First-principles data

## wurtzite GaN with As on 4.17% of the anion sites, stress-free, Ga48N46As2 cell, lowest unconstrained path found for polarization reversal in 48 formula units
DFT (PBEsol) results
remark: not checked against measurements
switching barrier E_b: 110.4 meV per formula unit

## Pca2₁ HfO2 with 6.25% La on cation sites, compensated by vacancies on 1.56% of O sites, (111) layer, -3% biaxial strain, one quasi-random Hf30La2O63 structure, lowest polarization-inversion path found with no constraint on the path, 32 formula units
DFT-LDA results
remark: not checked against measurements
switching barrier E_b: 21.0 meV per formula unit

## Pca2₁ Hf0.5Zr0.5O2 with 3.12% Zn on cation sites, compensated by vacancies on 1.56% of O sites, biaxially strained (+2%) (111) film, single Zr16Hf15ZnO63 SQS, coherent polarization reversal through the tetragonal structure
r2SCAN+rVV10 results
remark: not checked against measurements; the tetragonal structure is distorted
switching barrier E_b: 31.5 meV per formula unit
energy difference between the reversed and initial states at fixed dopant positions: 5.6 meV per formula unit
switched charge density along c divided by two (P_s): 43.6 μC cm⁻²
out-of-plane spontaneous polarisation: 24.8 μC cm⁻²

## polar orthorhombic (Pca21) Hf0.5Zr0.5O2 with Ba on 3.12% of the cation sites and compensating vacancies on 1.56% of the O sites, (111) film at +1% biaxial strain, one quasi-random Zr16Hf15BaO63 cell, uniform polarization reversal with oxygen crossing the cation planes, through Pbcm
DFT (PBEsol) results
remark: not checked against measurements
switching barrier E_b: 150.0 meV per formula unit
energy difference between the reversed and initial states at fixed dopant positions: 1.9 meV per formula unit
switched charge density along c divided by two (P_s): 65.6 μC cm⁻²

## Ca/Si co-substituted wurtzite AlN with cation-site fractions of 16.7% Ca and 16.7% Si, 0% biaxially strained (0001) film, disorder represented by a single Al32Ca8Si8N48 SQS, concerted polarization flip through the flat-layered hexagonal structure
HSE06 on r2SCAN+rVV10 geometries results
remark: not checked against measurements
switching barrier E_b: 483.9 meV per formula unit

## Mg/Hf co-substituted wurtzite GaN with cation-site fractions of 8.33% Mg and 8.33% Hf, -2% biaxially strained (0001) film, disorder represented by a single Ga40Mg4Hf4N48 SQS, concerted polarization flip through the flat-layered hexagonal structure
r2SCAN+rVV10 results
remark: not checked against measurements
switching barrier E_b: 551.0 meV per formula unit
energy difference between the reversed and initial states at fixed dopant positions: 4.0 meV per formula unit
switched charge density along c divided by two (P_s): 135.8 μC cm⁻²

## cation-codoped polar orthorhombic HfO2 containing Mg (3.12% of cation sites) and Ta (6.25% of cation sites), zero pressure, single Hf29Ta2MgO64 SQS realization, uniform (no nucleation or domain walls) switching via Pbcm with through-plane O displacement past the cations
HSE06 on r2SCAN+rVV10 geometries results
remark: not checked against measurements
switching barrier E_b: 193.1 meV per formula unit

## cation-codoped polar orthorhombic ZrO2 containing La (6.25% of cation sites) and W (3.12% of cation sites), stress-free, one SQS (Zr29La2WO64), homogeneous switching, polar layers become spacers and spacers become polar
HSE06 on r2SCAN+rVV10 geometries results
remark: not checked against measurements
switching barrier E_b: 25.2 meV per formula unit

## S-for-anion substituted Pca21 ZrO2, 3.12% of the anion sites, Zr32O62S2 simulation cell under stress-free conditions, homogeneous 180° switching with the roles of the ferroelectric and spacer layers reversed
DFT (r2SCAN) results
remark: not checked against measurements
switching barrier E_b: 68.6 meV per formula unit
energy difference between the reversed and initial states at fixed dopant positions: 32.6 meV per formula unit
switched charge density along c divided by two (P_s): 52.2 μC cm⁻²

## wurtzite-structure Zn0.67Mg0.33O with 4.17% cation-site occupancy by gallium and 2.08% charge-compensating metal-site vacancies, 0 GPa, one Zn29Mg16Ga2O48 quasirandom supercell, spatially uniform +P to −P switching through P6_3/mmc
r2SCAN+rVV10 results
remark: not checked against measurements
switching barrier E_b: 37.7 meV per formula unit
energy difference between the reversed and initial states at fixed dopant positions: -1.7 meV per formula unit

## wurtzite ZnO doped with 8.33% Ca on the cation sites, +2% biaxially strained (0001) film, disorder represented by a single Zn44Ca4O48 SQS, concerted polarization flip through the flat-layered hexagonal structure
DFT (r2SCAN) results
remark: not checked against measurements
switching barrier E_b: 133.3 meV per formula unit
energy difference between the reversed and initial states at fixed dopant positions: 0.0 meV per formula unit
switched charge density along c divided by two (P_s): 71.1 μC cm⁻²

## polar Pca2₁ HfO2 with anion-site N at 3.12% and charge-compensating O vacancies at 1.56% of the O sites, (001) film, in-plane strain -2% (biaxial), Hf32O61N2 cell, uniform P → −P with polar and spacer layers swapped
DFT (r2SCAN) results
remark: not checked against measurements
switching barrier E_b: 87.3 meV per formula unit
energy difference between the reversed and initial states at fixed dopant positions: 38.9 meV per formula unit
switched charge density along c divided by two (P_s): 56.3 μC cm⁻²

## polar orthorhombic ZrO2 (space group Pca2_1) with 3.12% of the cations replaced by Sc and 1.56% of the anions replaced by H, zero pressure, single Zr31ScO63H SQS realization, uniform (no nucleation or domain walls) switching via Pbcm with through-plane O displacement past the cations
r2SCAN+rVV10 results
remark: not checked against measurements
switching barrier E_b: 126.1 meV per formula unit
energy difference between the reversed and initial states at fixed dopant positions: 0.0 meV per formula unit
switched charge density along c divided by two (P_s): 65.9 μC cm⁻²

## cation-codoped polar orthorhombic ZrO2 containing Sr (6.25% of cation sites) and Mo (6.25% of cation sites), fully relaxed, one Zr28Sr2Mo2O64 SQS, lowest unconstrained polarization switching pathway found for 32 f.u.
DFT-LDA results
remark: not checked against measurements; the path passes a structure below both polar states; its saddle is one of uniform reversal
switching barrier E_b: 5.9 meV per formula unit

## wurtzite GaN with Ca on 8.33% of the cation sites and Ti on 8.33% of the cation sites, (0001) film at -2% biaxial strain, one quasi-random Ga40Ca4Ti4N48 cell, uniform polarization reversal through the layered hexagonal structure
DFT (PBEsol) results
remark: not checked against measurements
switching barrier E_b: 534.0 meV per formula unit
energy difference between the reversed and initial states at fixed dopant positions: 6.4 meV per formula unit
switched charge density along c divided by two (P_s): 135.8 μC cm⁻²

## polar orthorhombic ZrO2 (space group Pca2_1) with 6.25% of the cations replaced by Sc and 3.12% of the anions replaced by Cl, stress-free, one SQS (Zr30Sc2O62Cl2), homogeneous switching, polar layers become spacers and spacers become polar
DFT-LDA results
remark: not checked against measurements
switching barrier E_b: 71.7 meV per formula unit
energy difference between the reversed and initial states at fixed dopant positions: 64.8 meV per formula unit
switched charge density along c divided by two (P_s): 49.2 μC cm⁻²

## cation-codoped polar orthorhombic ZrO2 containing Ca (6.25% of cation sites) and Mo (6.25% of cation sites), stress-free, one SQS (Zr28Ca2Mo2O64), homogeneous switching, polar layers become spacers and spacers become polar
DFT (PBEsol) results
remark: not checked against measurements
switching barrier E_b: 23.7 meV per formula unit
energy difference between the reversed and initial states at fixed dopant positions: -3.2 meV per formula unit
switched charge density along c divided by two (P_s): 53.4 μC cm⁻²

## Pca2₁ Hf0.5Zr0.5O2 with 3.12% Sr on cation sites, compensated by vacancies on 1.56% of O sites, (111) layer, 0% biaxial strain, one quasi-random Zr16Hf15SrO63 structure, lowest polarization-inversion path found with no constraint on the path, 32 formula units
HSE06 on r2SCAN+rVV10 geometries results
remark: not checked against measurements
switching barrier E_b: 44.0 meV per formula unit

## Na/In co-substituted wurtzite ZnO with cation-site fractions of 16.7% Na and 16.7% In, fully relaxed, one Zn32Na8In8O48 SQS, lowest unconstrained polarization switching pathway found for 48 f.u.
r2SCAN+rVV10 results
remark: not checked against measurements
switching barrier E_b: 19.2 meV per formula unit

## polar orthorhombic (Pca21) ZrO2 with Sr on 3.12% of the cation sites and W on 3.12% of the cation sites, stress-free, one quasi-random Zr30SrWO64 cell, lowest unconstrained path found for polarization reversal in 32 formula units
DFT (r2SCAN) results
remark: not checked against measurements
switching barrier E_b: 13.0 meV per formula unit

## polar orthorhombic (Pca21) HfO2 with Lu on 6.25% of the cation sites and compensating vacancies on 1.56% of the O sites, (001) film at 0% biaxial strain, one quasi-random Hf30Lu2O63 cell, uniform polarization reversal through the tetragonal structure
DFT (r2SCAN) results
remark: not checked against measurements
switching barrier E_b: 70.7 meV per formula unit
energy difference between the reversed and initial states at fixed dopant positions: 11.6 meV per formula unit
switched charge density along c divided by two (P_s): 48.0 μC cm⁻²

## wurtzite GaN with In on 16.7% of the cation sites, (0001) film at +3% biaxial strain, one quasi-random Ga40In8N48 cell, lowest unconstrained path found for polarization reversal in 48 formula units
r2SCAN+rVV10 results
remark: not checked against measurements
switching barrier E_b: 100.7 meV per formula unit

## orthorhombic Pca2_1 ZrO2:Mg (3.12% of cation sites) with compensating vacancies on 1.56% and additional uncompensated vacancies on 3.12% of the O sites, stress-free, one SQS (Zr31MgO61), homogeneous switching, polar layers become spacers and spacers become polar
DFT-LDA results
remark: not checked against measurements
switching barrier E_b: 34.8 meV per formula unit
energy difference between the reversed and initial states at fixed dopant positions: 29.0 meV per formula unit
switched charge density along c divided by two (P_s): 49.4 μC cm⁻²

## Zn/Ti co-substituted wurtzite Al0.67Sc0.33N with cation-site fractions of 2.08% Zn and 2.08% Ti, 0 GPa, one Al30Sc16TiZnN48 quasirandom supercell, spatially uniform +P to −P switching through P6_3/mmc
HSE06 on r2SCAN+rVV10 geometries results
remark: not checked against measurements
switching barrier E_b: 70.1 meV per formula unit